| Crystal | System | Functional | Remark | Log10 of the net rate per site in s⁻¹, ignoring competing reactions (150 °C) | Log10 of the net rate per site in s⁻¹, ignoring competing reactions (250 °C) | Log10 of the net rate per site in s⁻¹, ignoring competing reactions (350 °C) |
|---|---|---|---|---|---|---|
| OH-terminated amorphous HfO2 (6.7 OH nm⁻²) | reaction Hf(NMe2)4 → HfC8H24N4(H)* (in which the surface's O-H bond parts, with what it took from the surface in brackets; Hf(NMe2)4 = tetrakis(dimethylamido)hafnium) at a full inhibitor layer of phenylphosphonic acid (bound by PhPO3H2 + OH* → PC6H5O3* + H* + H2O; 3.3 per nm²), less one molecule per cell,, supercell area 1.19 nm², p_gas = 10 Pa | transition-state theory on ωB97M-V//r2SCAN+rVV10 | not checked against measurements; from a constrained structure, not a true saddle; one patch of a glass that a learned potential made; the product can fall back, so it assumes a further step that takes 1 s; the top may be a constrained point on the way into the layer; with estimated vibrations | -4.7 | -7.7 | -9.8 |